Calculated properties

Crystal & Symmetry & System & Functional & Local magnetic moment on Ge in the transition state [μB] & V$_{rel}$ (saddle point) [Å³] & Shortest Ge–Ti separation in the transition-state geometry [angstrom] & Shortest Ge–Al separation in the transition-state geometry [angstrom] \\
\hline
hexagonal Ti$_{2}$AlN & #194 & germanium diffusing by the vacancy mechanism, occupying the Al lattice site, associated with a missing Al atom & DFT-r2SCAN & 0 & -0.2 & 2.77 & 2.99 \\